Computed values

[Stillinger-Weber (force field)] ordered MoSe0.5S1.5, nanosheet (remark: doubtful: the cell and its end members may not have kept one structure): E_mix (reference: MoS2 and MoSe2 sheets of the same type) = 10.29 meV/atom
[WC] MoSeS (molybdenum sulfide selenide), nanosheet (remark: doubtful: it includes the strain energy of another functional's geometry): E_mix (reference: MoS2 and MoSe2 sheets of the same type) = -2.478 meV/atom
[PET-OMat-S (machine-learned potential)] Mo3Se5S, nanosheet (remark: doubtful: the cell and its end members may not have kept one structure): E_mix (reference: MoS2 and MoSe2 sheets of the same type) = 0.465 meV/atom